Simulation summary

VMo$_{3}$B$_{4}$ (space group Pm) was studied in PBEsol, where its bulk modulus equals 319 GPa.